Computed values

| compound | case | functional | remark | change in transition-state energy from the clean surface, with both energies relative to the gas [eV] |
|---|---|---|---|---|
| reaction Ir(Me-amd)(CO)2* → Ir(Me-amd)(CO)* + CO* on Ir(111) precovered with 7.4 Si per nm² | 1.61 nm² cell, Me-amd: N,N'-dimethylacetamidinate | rev-vdW-DF2 | this method missed its lab check on clean surfaces' barriers; the barrier may be far too high, as the path may not begin at the reactant's lowest pose; it binds differently on the clean surface | 2.11 |
| reaction Ru(CH3)Cp(CO)2* → Ru(CH3)(CO)2* + (Cp)* on Ru(0001) precovered with 7.5 NH per nm² | cell cross-section 1.59 nm^2 | rev-vdW-DF2 | this method missed its lab check on clean surfaces' barriers; the layer has a lower arrangement that the search missed; DFT didn't follow the whole path; an earlier saddle may be higher; the clean surface's value is doubtful; it binds differently on the clean surface | 1.65 |
| reaction SiH3CH3* → CH3* + SiH3* on Si-terminated PtSi(011) (axes b < a < c) precovered with 6.3 Cl per nm² | cell cross-section 1.58 nm^2 | r2SCAN+rVV10//rev-vdW-DF2 | the same calculation in rev-vdW-DF2 missed its lab check on clean surfaces' barriers; only an estimate, as no saddle converged; it binds differently on the clean surface | 1.10 |
| reaction Co(CO)* → Co* + CO* on Si-terminated CoSi2(111) precovered with 2.7 Co per nm² | cell cross-section 1.12 nm^2 | optB88-vdW//rev-vdW-DF2 | the same calculation in rev-vdW-DF2 missed its lab check on clean surfaces' barriers; only an estimate, as no saddle converged | -0.18 |
| decomposition of Si$_{3}$H$_{8}$* to SiH$_{3}$SiH$_{2}$SiH$_{2}$* + H* over silicon-terminated tetragonal WSi$_{2}$(112) with preadsorbed bromine (6.4 atoms/nm²) | cell cross-section 1.24 nm^2 | RPBE//rev-vdW-DF2 | the layer has a lower arrangement that the search missed; the surface itself rearranges; the layer rearranges into a higher form than its reference, and a lower one may exist; the saddle is mainly another motion than the bond's breaking; it binds differently on the clean surface | 1.62 |
| H elimination from adsorbed Si$_{2}$H$_{6}$ to adsorbed SiH$_{3}$SiH$_{2}$ on Si-terminated IrSi(011) (lattice axes b < a < c) carrying 7.6 preadsorbed Si/nm² | cell cross-section 1.57 nm^2 | RPBE//rev-vdW-DF2 | it binds differently on the clean surface | -0.14 |
| Ti(CH$_{3}$)Cl$_{3}$* → Ti(CH$_{3}$)Cl$_{2}$* + Cl* on H-precovered, Al-terminated Al$_{3}$Ti(110) (17.1 H/nm²) | cell cross-section 1.4 nm^2 | RPBE//rev-vdW-DF2 | the search may have missed a lower arrangement of the layer; it binds differently on the clean surface | 0.68 |
| SiHCl$_{3}$* → SiHCl$_{2}$* + Cl* over RuSi(110) in the CsCl structure type, Ru/Si-terminated, carrying 16.5 Ru/nm² | cell cross-section 0.97 nm^2 | rev-vdW-DF2 | this method missed its lab check on clean surfaces' barriers; the program warned about an electronic state; the saddle is mainly another motion than the bond's breaking; the clean surface's value is doubtful; further bonds break past the saddle | -0.84 |
| H loss from adsorbed SiH$_{3}$Cl to give SiH$_{2}$Cl* and H* on the Co/Si termination of CoSi(100) in the presence of preadsorbed Si (13.7 atoms nm⁻²) | cell cross-section 1.17 nm^2 | optB88-vdW//rev-vdW-DF2 | the same calculation in rev-vdW-DF2 missed its lab check on clean surfaces' barriers; it binds differently on the clean surface | 1.34 |
| reaction Ni(tmeda)Cl2* → NiCl2* + tmeda* on Ni/Si-terminated NiSi(111) precovered with 5.2 CH3 per nm² | 1.54 nm² cell, tmeda: tetramethylethylenediamine | optB88-vdW//rev-vdW-DF2 | the same calculation in rev-vdW-DF2 missed its lab check on clean surfaces' barriers; the clean surface's value is doubtful; DFT didn't follow the whole path; it binds differently on the clean surface | 2.11 |
| SiH$_{3}$Cl(ads) → SiH$_{3}$(ads) + Cl(ads) on Si-terminated NbSi$_{2}$(10$\bar{1}$2), CH$_{3}$O-precovered at 7.8 nm⁻² | cell cross-section 1.53 nm^2 | optB88-vdW//rev-vdW-DF2 | the same calculation in rev-vdW-DF2 missed its lab check on clean surfaces' barriers; the saddle has no imaginary mode on a rigid slab; the surface itself rearranges; the layer rearranges into a higher form than its reference, and a lower one may exist; the barrier may be too low, as DFT didn't follow the whole path; it binds differently on the clean surface | 2.24 |
| N$_{2}$O(ads) → NO(ads) + N(ads) on Mo(110) at a PhEt precoverage of 1.7 nm⁻² | 1.75 nm² cell, PhEt: ethylbenzene | rev-vdW-DF2 | this method missed its lab check on clean surfaces' barriers; the search may have missed a lower arrangement of the layer; the clean surface's cell may differ in width; the clean surface's value is doubtful | -0.08 |
| reaction H2* + O* → OH* + H* on Si-terminated Mo3Si(110) precovered with 14.8 O per nm² | cell cross-section 1.35 nm^2 | r2SCAN+rVV10//rev-vdW-DF2 | the same calculation in rev-vdW-DF2 missed its lab check on clean surfaces' barriers; the layer has a lower arrangement that the search missed; the surface itself rearranges | -0.51 |
| the reaction AlCl3* → AlCl2* + Cl* on Al-terminated Al3Ta(110) precovered with 8.6 CH3O per nm² | 1.4 nm² cell | RPBE//rev-vdW-DF2 | the saddle has no imaginary mode on a rigid slab; the surface itself rearranges; counts from the reactant's rearranged layer; the top may be too high, as its layer is in a higher form than the reactant's; it binds differently on the clean surface | 4.52 |
| reaction Rh(MeCp)(chd)* → Rh(MeCp)* + chd* on Rh(111) precovered with 7.6 CO per nm² | 1.57 nm² cell, chd: 1,3-cyclohexadiene | r2SCAN+rVV10//rev-vdW-DF2 | the same calculation in rev-vdW-DF2 missed its lab check on clean surfaces' barriers; the barrier may be too high, as the path starts above the reactants' lowest state; the slab's lower magnetic state isn't used; the clean surface's value is doubtful | -0.68 |
| reaction SiHCl$_{3}$* → SiHCl$_{2}$* + Cl* on Si-terminated MnP-type RhSi(011) (axes b < a < c) precovered with 12.6 Si per nm² | cell cross-section 1.58 nm^2 | RPBE//rev-vdW-DF2 | the search may have missed a lower arrangement of the layer; the clean surface's value is doubtful; the saddle is mainly another motion than the bond's breaking; it binds differently on the clean surface | 0.49 |